Computed values

According to SCAN, rock-salt BaO (Fm-3m) has a volume per atom of 21 Å³/atom.

According to r²SCAN, Sr2SnGeO6 (I4/m) has a density of 6.35 g/cm³, an E_hull (compound itself excluded from the hull) of 45 meV atom⁻¹ and a cohesive energy of 5.23 eV per atom.

According to HSE06, NaSrSiTe (P-4) has a computed minimum vertical gap between the valence and conduction bands of 1.07 eV and a bandgap calculated with spin–orbit coupling (SOC) of 0.80 eV.

At the an estimate of Ce³⁺'s light (r2SCAN+U ΔSCF and a learned potential's force constants) level, YAlO3 (Pnma) shows an estimated Stokes shift for trivalent cerium of 0.18 eV and an estimated PL linewidth of each Ce(III) doublet component at T = 300 K of 175 meV.

At the PBEsol level, the LaOsSiH2(0001) surface (P63/mmc) shows a workfunction of 1.9 eV.

At the r²SCAN level, CsCuHfS3 (Cmcm) shows a density of 5.47 g/cm³, an E_hull (compound itself excluded from the hull) of -87 meV atom⁻¹ and a cohesive energy of 4.79 eV per atom.

According to RPBE, the SrHg2In(112) surface (Cmcm) (remark: relaxed again to a volume 14% larger than its try's) has a DFT-RPBE CO adsorption energy of -0.27 eV.

According to r²SCAN, Hg2CdZnS4 (P2) has a shear modulus μ of 19 GPa and a Young's modulus of 52 GPa.

At the r2SCAN+rVV10 level, Hg3Ge17 (Fd-3m) shows a volume per atom of 23 Å³/atom.

At the r²SCAN level, the Y5Ni10Al2(110) surface (Imm2) (treated as non-magnetic) shows a surface energy σ of 1.6 J/m^2.

According to r²SCAN, the Nd11Se8S8(001) surface (P-4) has an adsorption energy of intact NH3 (r²SCAN) of -1.00 eV.

According to r²SCAN, Hf12GaC9Bi6 (P-31m) has a density of 11.46 g/cm³, an E_hull (compound itself excluded from the hull) of 48 meV atom⁻¹, a cohesive energy of 6.55 eV per atom and a density of states at the Fermi level of 0.26 per eV per atom.

According to r²SCAN, krutaite (CuSe2) has a formation enthalpy of -0.1 eV per atom. Measurements on CuSe2 (phase not stated) find a formation enthalpy of -10.3 kcal/mol (298 K).

According to r2SCAN+U, Y7Cu16MoO32 (C2) (remark: the magnetic order is undecided) has a magnetization M of 0.0 μB/atom.

According to r²SCAN, the NaY3N3(001) surface (P4/mmm) has a workfunction of 3.1 eV.

According to r²SCAN, CsOCN (Ima2) has a density of 3.40 g/cm³, an E_hull (compound itself excluded from the hull) of -21 meV atom⁻¹ and a cohesive energy of 5.07 eV per atom.

At the r²SCAN level, W8ZnSi (P4/nmm) shows a density of 16.98 g/cm³, an E_hull (compound itself excluded from the hull) of 131 meV atom⁻¹, a cohesive energy of 6.90 eV per atom and a density of states at the Fermi level of 0.62 per eV per atom.

According to r²SCAN, the (001) surface of Bi2MgS4 (C2/m) has a surface energy σ of 0.2 J/m^2.

According to G₀W₀@r2SCAN, PbCdTeO6 (P312) (atoms: as cut) has a computed E_g^QP (G₀W₀) of 2.44 eV.

According to r2SCAN+rVV10, BaAc7Sb5Te2Se (P4/mmm) has a bulk elastic modulus of 53 GPa.

According to r²SCAN, the RbNaGe2O5(201) surface (Pna21) has a surface energy σ of 0.5 J/m^2.

According to r²SCAN, the Ti7MoN8(100) surface (Fm-3m) (remark: on the Ti3MoN4 side of (100), O next to Mo, H to Mo and N) has a dissociation barrier of adsorbed H2O (r2SCAN) of 0.36 eV and an energy of the H2O dissociation transition state with the r2SCAN functional of -0.36 eV.

At the BEEF-vdW level, an oxygen interstitial in Ti3Os5Ge2 (R-3m) (remark: in a cell of 30 atoms) shows an excess volume of the cell with one added O atom over the pristine cell of 10.3 Å^3.

At the PET-MAD, on structures that it relaxed and DFT didn't level, the (0001) surface of Zr3Mo2N6 (P-6m2) (remark: on (0001), nearest to N) shows an E_a(H2O(g) dissociative adsorption, MLIP//MLIP) of 1.07 eV, a H2O dissociation barrier from the adsorbed state, with energies and relaxed structures from a machine-learned interatomic potential of 1.43 eV and a MLIP transition-state energy for H2O dissociation on MLIP-relaxed structures of 1.07 eV.

According to r²SCAN, Ta2Ru4SnGe (P4/mmm) has a density of 12.98 g/cm³, an E_hull (compound itself excluded from the hull) of 27 meV atom⁻¹, a cohesive energy of 6.40 eV per atom and a density of states at the Fermi level of 0.44 per eV per atom.

According to HSE06, RbBa2HfTaO7 (P4/mmm) has a computed energy band gap of 2.7 eV.

According to r2SCAN+U, Li2Ni31O32 (Cmmm) has a formation enthalpy of -1.2 eV per atom.

At the HSE06 level, SrHfSiO5 (C2/c) shows a static k value of 20.

According to r²SCAN, a neutral N vacancy in Sr5Co2N4 (P4/ncc) has a M_tot(with vacancy) − M_tot(pristine) of 1 Bohr magnetons.

At the HSE06+D3 level, W5Mo4S30 (P3) shows a magnetization M of 0.0 μB/atom.

At the r²SCAN level, LiPa3O8 (P-62c) shows a density of 7.70 g/cm³ and a cohesive energy of 7.27 eV per atom.

At the DD-r2SCANH level, NaMgB13C (Ima2) shows a computed energy band gap of 2.8 eV.